Calculated properties

PBEsol gives Ta2Nb2Mn (#139) a volume of 16 A^3/atom.

HISS predicts that a neutral Ba interstitial in BaMgAgGa (R3m) (32-atom cell) has a density of states within about 0.4 eV of the Fermi energy of 0.472 states/eV per atom.

PBEsol gives TmVO4 (I41/amd) a maximum atom-resolved spin moment of 1.874 μB.

optB88-vdW gives Sn_{Cu}^{×} (next to 1 Au, 2 Cu and 5 Sn) in AuCu6Sn5 (#6) (24-site supercell, all Δμ = 0 relative to the elemental phases) (remark: doubtful: it includes the strain energy of another functional's geometry) an E_form of 1.3 eV.

optB88-vdW gives TaMo7Ga4C4 (#39) (long dopant–dopant distance) a density of states within about 0.4 eV of the Fermi energy of 0.584 states/eV per atom.

vdW-DF predicts that Bi2PbSnO6 (R3) has a harmonic mean of the directional hole effective masses of 1.462 m_0.

r2SCAN+rVV10 gives the (001) facet of CoAsTe (#198) (11.8 Å slab) an IP of 4.9 eV.

r2SCAN gives ScAu5 (#189) a density of states within about 0.4 eV of the Fermi energy of 0.487 states/eV per atom.